DFT results

* R3c LiNbO₃(112̄0) on a P4₁2₁2 MgAs₄(103) substrate: r2SCAN+rVV10 separation work 0.743 J m-2, shortest film–substrate distance 1.84 angstrom, interface dipole -1.02 eV
* Fm3̄m Ag(100)/P4̄3m Cu₃VSe₄(100) Schottky contact: r2SCAN+rVV10 with HSE06 band edges (remark: this method failed a lab check: a barrier's change between two metals on one substrate) Ec − EF at the interface 0.672 eV, EF − Ev at the interface 1.02 eV
* Fm-3m NbC(100) on P2/c ScTaO4(010): r2SCAN+rVV10 (remark: this method failed a lab check: work of separation) separation work 0.991 J m-2
* F4̄3m CdS(111)A on a R3̄c Cr₂O₃(0001) substrate: r2SCAN+rVV10 with HSE06 band edges VBO (CdS − Cr₂O₃) 0.492 eV, CBO (CdS − Cr₂O₃) -1.94 eV